Calculated properties

- AlCuS2 (001) (P-4m2): DFT (r2SCAN) surface energy 0.48 J/m2
- SnEr2S5 (010) (Imm2): DFT (r2SCAN) (remark: 4f levels left out) ionization energy 6.90 eV
- IrSi4As2 (Cm): DFT (r2SCAN) volume 18.3 Å³/atom
- GaMoO3 (P63/mmc), temperature: 300: r2SCAN+U (remark: without scattering by spins) lattice thermal conductivity in its best direction at 300 K by the Boltzmann equation in r2SCAN+U 54.89 W/(m K), mean lattice thermal conductivity with one isotope of each element at 300 K by the Boltzmann equation in r2SCAN+U 53.70 W/(m K), lattice thermal conductivity along a at 300 K by the Boltzmann equation in r2SCAN+U 54.89 W/(m K), lattice thermal conductivity along b at 300 K by the Boltzmann equation in r2SCAN+U 54.89 W/(m K), lattice thermal conductivity along c at 300 K by the Boltzmann equation in r2SCAN+U 43.79 W/(m K)
- quartz-type BPO4, temperature: 300: Boltzmann equation in r2SCAN+rVV10 mean lattice thermal conductivity in r2SCAN with dispersion forces at 300 K 16.0 W/(m K), lattice thermal conductivity in its worst direction at 300 K by the Boltzmann equation in r2SCAN 11.69 W/(m K), ratio of the best direction's lattice thermal conductivity to the worst's at 300 K by the Boltzmann equation in r2SCAN 2.12, mean width of the phonons, as a share of their frequency, at 300 K by the Boltzmann equation in r2SCAN 0.96 %, share of the lattice thermal conductivity that is tunnelling between modes at 300 K by the Boltzmann equation in r2SCAN 2.96 %
- rocksalt YTe (Fm-3m): r2SCAN+rVV10 spin polarisation of the current, negative for the minority spin 0.00 %, root-mean-square Fermi velocity 8.28 10⁵ m/s, lowest plasma frequency of any direction 5.93 eV, resistivity times mean free path 12.0 10⁻¹⁶ Ω m², resistivity times mean free path, along the best axis 12.0 10⁻¹⁶ Ω m², resistivity times mean free path, along the worst axis 12.0 10⁻¹⁶ Ω m²
- Ta5TmB12 (R-3m): anisotropic Eliashberg theory in r2SCAN superconducting temperature by anisotropic Eliashberg theory in r2SCAN 4.7 K
- Al5Hf2Si (P-4m2): r2SCAN, from the Fermi surface mean plasma frequency 3.48 eV
- NiNb4Ge (211) (I422), non-spin-polarized: DFT (r2SCAN) surface energy 2.39 J/m2
- AlCo2Cu3O6 (C2/m): Meep, on r2SCAN+U with the gap of HSE06 wire-grid extinction ratio at 248 nm 45.6 dB, wire-grid transmittance at 248 nm 41 %
- Cu4LaP3 (103) (P4/nmm): DFT (r2SCAN) work function 3.59 eV
- ZnMgLi2As2 (P-4m2): DFT (r2SCAN) volume 18.3 Å³/atom